Computed values

MgNbPd6 in P4/mmm was studied in HSE06, where its lowest optical phonon at the zone centre (negative if imaginary) equals 103.0 cm⁻¹. Within HSE06, Ag5Sn in C2 (under biaxial strain of -3% in the (100) plane, other dimensions fixed) is found to have a calculated band gap of 0.00 eV. Within PBEsol, In2Al3Sb5 in I-4m2 is found to have a calculated band gap of 0.65 eV. Within PET-OMat-S (machine-learned potential), InSc2N3 in I-4m2 (cell parameters taken from InGa2N3) is found to have a lowest optical phonon at the zone centre (negative if imaginary) of 98.61 cm⁻¹. Within r²SCAN, MgLa2HfO6 in C2/m (remark: doubtful) is found to have a hole mass (harmonic mean over directions) of 1.114 m_e. CsRbAuF6 in Cm was studied in r²SCAN (remark: without LO-TO splitting), where its highest zone-center phonon equals 574 cm⁻¹. Within PET-MAD-S 1.6 (machine-learned potential), YZnAsO in P4/nmm is found to have a mean lattice thermal conductivity at 300 K of 4.646 W/(m K), a lattice thermal conductivity across the c axis at 300 K of 5.742 W/(m K), a lattice thermal conductivity along the c axis at 300 K of 2.453 W/(m K) and a mean lattice thermal conductivity at 300 K with a single isotope of each element of 4.667 W/(m K). europium disilicide in I4/mmm was studied in PET-OMat-S (machine-learned potential), where its lowest optical phonon at the zone centre (negative if imaginary) equals 168.6 cm⁻¹.